DFT results

| Formula | System | Functional | Remark | Result |
|---|---|---|---|---|
| short-circuited Ag(001)/BaTiO3(001)/Ag(001) capacitor with a tetragonal P4mm film | N = 17 cation planes, TiO2-ended film, epitaxially strained fcc Ag electrodes, abrupt interfaces, one polar domain | self-consistent HSE06 on r2SCAN+rVV10 geometries | not checked against measurements; sensitive to the k-mesh; sensitive to spin; carriers spilled into the film in r2SCAN+rVV10, so barriers and fields reflect a pinned band edge, not the interface; a hybrid is unreliable in the metal | normal component of the electric field within the film (negative if directed against the polarisation) 0.6 MV/cm |
| amorphous InGaZnO_x (In/Ga/Zn molar ratio 2/1/3) | O atom (bonded to 2 In and 2 Zn at 2.00 to 2.19 Å), defect-free, melt-quenched sample 7 | r2SCAN meta-GGA | such values missed their lab check; a learned potential made the glass | ¹⁷O QCC (C_Q) -3.07 MHz; quadrupolar asymmetry parameter ηQ 0.85 |